Calculated properties

Calculations on orthorhombic Ta-Re compound TaRe [Cmmm, orthorhombic] (uniaxial [010] strain of +0.5%) with DFT (PBE) yield a density of states within about 0.2 eV of the Fermi level of 0.505 states/eV per atom, a mean Fermi velocity of 7.106 10⁵ m/s, an energy relative to the unstrained cell of 0.470 meV/atom and a uniaxial stress, positive in tension of 1.607 GPa.
With DFT (PBE), we obtain for cubic Hf-Ta compound HfTa [Pm-3m, cubic] a density of 14.90 g/cm³ and a mean distance to the nearest neighbour of 2.963 Å.
Calculations on AgCrOF3 [P21] with PBE+U yield a lattice constant a of 5.513 Å, a lattice constant b of 4.888 Å, a lattice constant c of 6.093 Å and a β of the conventional cell of 104.8 °.
Calculations on tetragonal hafnium zirconium nitride (HfZr₂N₃) [I4/mmm, tetragonal] (uniaxial ε_[001] = +1.6%, ε⊥ = 0) with DFT (PBEsol) yield a density of states within about 0.2 eV of the Fermi level of 0.315 states/eV per atom, an energy relative to the unstrained cell of 5.075 meV/atom and a uniaxial stress, positive in tension of 8.691 GPa.
With DFT (PBE), we obtain for rhombohedral lead cadmium telluride (PbCd₃Te₄) [R3m, rhombohedral] an energy of formation of -0.39 eV/atom.
Calculations on hexagonal lithium niobium sulfide (LiNbS₂) [P-6m2, hexagonal] (biaxially strained by -1.5% in the (0001) plane, cell otherwise fixed) with LAK yield a computed band gap of 0.00 eV.
With PBEsol+SOC, we obtain for cubic sodium bismuthide a volume of 27.7 Å³/atom.
With CHGNet 0.3.0 (machine-learned potential), we obtain for monoclinic In₃AlP₂As₂ [Cm, monoclinic] ((100) plane strained biaxially by +3%) an energy relative to the unstrained cell of 6.476 meV/atom and a mean in-plane stress, positive in tension of 1.411 GPa.
With SevenNet-l3i5+D3(BJ) (machine-learned potential), we obtain for trigonal scandium aluminum nitride (ScAlN₂) [P3m1, trigonal] a volume of 12.3 Å³/atom.
Calculations on cubic FeSi (iron monosilicide) [F-43m, cubic] with r2SCAN meta-GGA yield a density of states within about 0.2 eV of the Fermi level of 0.927 states/eV per atom, a mean Fermi velocity of 4.872 10⁵ m/s, a spin polarisation near the Fermi level of -48.03 % and a largest spin moment on one atom of 2.476 μB.
Calculations on tetragonal thallium yttrium tin oxide (TlYSn₂O₆) [I-42m, tetragonal] with MACE-MPA-0 (machine-learned potential) yield a lowest optical phonon at the zone centre (negative if imaginary) of -166.8 cm⁻¹.
Calculations on monoclinic Ga₂S₃ (gallium(III) sulfide) [Cc, monoclinic] (using the Ga₂Se₃ cell parameters) with PBE0@PBE (remark: doubtful) yield a computed band gap of 3.11 eV. As measured, unstrained Ga2S3 (α) has a band gap of 3.42 eV (77 K, transmission and reflectivity).
Calculations on cubic lithium silver chloride (LiAg₃Cl₄) [P-43m, cubic] ((001) plane strained biaxially by -2%) with DFT (PBE) yield a volume of 25.7 Å³/atom.
With DFT-LDA, we obtain for CuPt-ordered InGaP₂ ((0001) plane strained biaxially by -1%) an energy relative to the unstrained cell of 2.181 meV/atom and a mean in-plane stress, positive in tension of -1.640 GPa.
Calculations on simple cubic bismuth with PW91 (remark: doubtful: it includes the strain energy of another functional's geometry) yield an energy relative to the Cmce structure of -33.84 meV/atom.
With WC, we obtain for rhombohedral indium ruthenium iron oxide (In₂RuFeO₆) [R3, rhombohedral] (using the Bi₂RuFeO₆ cell parameters) (remark: doubtful) a net moment of 0.31 μB/atom.